First-principles data

[rev-vdW-DF2//r2SCAN+rVV10] clean Si(001)-2×1, reaction SiHCl3(g) → SiCl3* + H* (dissociative adsorption) at neighbouring atoms of two dimers in one row (bare Si and bare Si), 2.36 nm² cell (remark: not checked against measurements): E_ads of the unreacted molecule (negative = bound) = -0.39 eV
[HSE06-D3(BJ)//r2SCAN+rVV10] crystalline SiO2 in the α-cristobalite form, (101) face, with 4.9 F atoms/nm², etch step (*O)SiF3 + H(g) → *O• + SiHF3(g) (H• breaking the last Si-O back bond, from the Si side; once the site has reacted with 2 HF), surface area of 1.63 nm² per cell (remark: not checked against measurements): adsorption energy E_ads prior to reaction, with negative values for exothermic adsorption = -0.01 eV, reaction energy ΔE = E(separated products) − E(separated reactants) = 2.08 eV, reaction energy with products still adsorbed, relative to the separated reactants = 1.70 eV, E_des(product) = 0.37 eV